According to revPBE+D3(BJ), a two-dimensional structure of 4H-GaSe (4-layer) has a CBM depth below vacuum of 3.81 eV. In experiments on GaSe (phase not stated), the electron affinity is 3.35 eV.
According to PBE+D3(BJ), monoclinic Al1 As2 Ga2 In1 Sb2 [Pm, No. 6] (remark: doubtful: it includes the strain energy of another functional's geometry) has an energy relative to the composition-weighted average of AlInGa2Sb4 and AlInGa2As4 in their Pm forms of 22.88 meV/atom.
According to PET-MAD-S 1.6 (machine-learned potential), trigonal Al2 As1 Ga3 In1 N5 [P3, No. 143] has a polycrystalline longitudinal sound velocity of 7.044 km s⁻¹, a vt (polycrystal) of 3.958 km s⁻¹ and a θD from the mean sound velocity of 555.7 K.
According to r²SCAN, a two-dimensional structure of Cd1 I4 Mg1 has a CBM depth below vacuum of 3.74 eV.
According to HSE06@PBE, the (010) surface plane of monoclinic Ge3 S2 Se1 Sn3 Te3 [Cm, No. 8] (12.4 Å thick film) has a CBM depth below vacuum of 3.81 eV.
According to r²SCAN, In_Zr in tetragonal Hf3 O8 Zr1 [P-42m, No. 111] (sublattice concentration 1/4) has a substitution energy E_sub of 8.25 eV.
According to GGA-PBEsol, tetragonal F1 P1 Pb1 Zn1 [P4/nmm, No. 129] has an atomic volume of 17.7 Å³/atom.
At the r²SCAN level, a two-dimensional structure of Al1 Ga2 In3 S3 Se3 (remark: doubtful) shows a CBM depth below vacuum of 3.65 eV.
At the GGA-PBE level, Nb_Ti in rhombohedral C2 Hf1 Ti1 [R-3m, No. 166] (sublattice concentration 1/7) shows a substitution energy E_sub of 0.06 eV.
According to WC, the (110) surface of stishovite (SiO2) [P42/mnm] (11.8 Å film) has a CBM depth below vacuum of 4.04 eV. Experimentally, SiO2 (phase not stated) has an electron affinity of 0.9 eV.
At the r²SCAN level, hexagonal Al1 Mg6 Sn1 [P-6m2, No. 187] shows a ΔHf of -0.05 eV atom⁻¹.
At the GGA-PBEsol level, the (001) surface plane of monoclinic Al1 Ga1 In1 N3 [P2_1, No. 4] (9.8 Å thick film) shows a surface energy per unit area of 2.02 J m-2.
According to DFT-LDA, the (100) surface plane of tetragonal Al3 As2 P1 [I-4m2, No. 119] (5.9 Å thick film) has a calculated Eg (direct) of 0.501 eV.
According to GGA-PBEsol, neutral Tl_Te (next to 2 Na, 3 Sb and 1 Tl) in triclinic Na1 Sb2 Te4 Tl1 [P-1, No. 2] (supercell size: 32 atoms) has an average outward relaxation of the first-neighbor shell around the defect of 0.020 Å and a max. displacement of host atoms of 0.237 Å.
According to GGA-PBE, the (001) surface plane of tetragonal C1 N2 Nb2 V1 [I4/mmm, No. 139] (13.4 Å thick film) has an electron work function of 3.06 eV.
At the DFT-LDA level, neutral V_Al in trigonal Al1 In1 N3 Y1 [P3m1, No. 156] (supercell size: 24 atoms) (remark: doubtful: the moment doesn't fit the electron count, so bands are partly filled on this k-mesh) shows a total spin magnetic moment of the cell of 1.25 μ_B and a max. atomic spin moment ms of 0.140 μ_B.
According to r²SCAN, the (110) surface of CsKS [F-43m] (8.2 Å film) has a CBM depth below vacuum of 1.25 eV.
According to PBE+rVV10L, the (110) surface plane of cubic Mo1 Ni1 Si1 [F-43m, No. 216] (9.9 Å thick film) (remark: doubtful: it includes the strain energy of another functional's geometry) has a surface energy per unit area of 2.04 J m-2.
At the PET-OMat-S+D3(BJ) (machine-learned potential) level, Li3PSe2S2 [Fmm2] shows a ΔHf of -0.90 eV atom⁻¹.
At the PET-MAD-S 1.6 (machine-learned potential) level, neutral Nb_Ge in trigonal Ge2 Nb1 [P3_212, No. 153] (Nb-rich case, periodic cell with 27 atoms) shows an E_form of 0.44 eV.
At the GGA-PBE level, monoclinic Nb1 O8 Ta1 V2 [Pm, No. 6] shows a total magnetic moment per atom of 0.33 Bohr magnetons per atom.
At the GGA-PBE level, the (11-20) surface plane of hcp Pt [P6_3/mmc, No. 194] (9.7 Å thick film) shows a surface energy per unit area of 1.68 J m-2. In the lab, Pt (Fm-3m) shows a mean surface energy of 2.28 J/m² (solid at melting point).
According to DFT-LDA, neutral In_i in orthorhombic Ag1 In1 S2 [Fdd2, No. 43] (referenced to the elemental phases, 32 atoms per supercell, biaxial ε∥ = -1% in (110)) (remark: doubtful: it includes the strain energy of another functional's geometry) has an E_form of 1.99 eV.
At the LAK level, monoclinic Cd4 Hg1 Mg1 S5 Se1 [Cm, No. 8] shows an electron effective mass of 0.18 m_e.